Computed values

Ti$_{5}$Ru$_{4}$Pd in #123 by PET-OMat-S (machine-learned potential) → elastic stiffness constant C$_{44}$ 77.88 GPa, VRH Poisson's ratio 0.318, longitudinal wave velocity of the polycrystalline aggregate 5.930 km s⁻¹, shear sound speed (polycrystalline) 3.062 km s⁻¹, Debye temperature from elastic constants 415.0 K
ZrTiNi2Ge2 in R3m, (11-20) surface, 8.1 Å film by N12 → conduction band minimum below the vacuum level 3.43 eV
KYIn$_{2}$Cl$_{6}$ in #146, point defect Zr$_{Y}$, substitution level 1/4 by MS1 (remark: doubtful: it includes the strain energy of another functional's geometry) → substitutional energy 3.03 eV
NbWGeSi$_{3}$ in #99, neutral point defect V$_{W}$, 24-atom host supercell by PBEsol+DMFT → largest long-lived d-shell local moment in the paramagnetic state 0.068 μ_B, max. instantaneous d moment 1.719 μ_B
MgIn2 in I4/mmm, neutral Mg-on-In antisite, 27-atom cell, Mg-rich by PET-OMat-S (machine-learned potential) → E$_{f}$ -0.16 eV
AlGaBi$_{2}$O$_{8}$ in #71 by GGA-PBEsol → Hill shear modulus 81.78 GPa, VRH-averaged elastic modulus E 212.3 GPa, maximum zone-centre phonon frequency ω$_{max}$ of the modelled cell 682.5 cm-1, E$_{mix}$ (ref. GaBiO$_{4}$ and AlBiO$_{4}$, both Cmmm) 1.296 meV per atom, VRH Poisson's ratio 0.298, longitudinal wave velocity of the polycrystalline aggregate 6.080 km s⁻¹
CoAg in #164 by EAM (force field) → elastic stiffness constant C$_{44}$ 40.73 GPa, VRH Poisson's ratio 0.350, longitudinal wave velocity of the polycrystalline aggregate 4.583 km s⁻¹, shear sound speed (polycrystalline) 2.203 km s⁻¹, Debye temperature from elastic constants 304.0 K
(010)-oriented laurionite-type HPbOI surface, 8.3 Å thick film by sX-LDA → conduction band minimum below the vacuum level 2.47 eV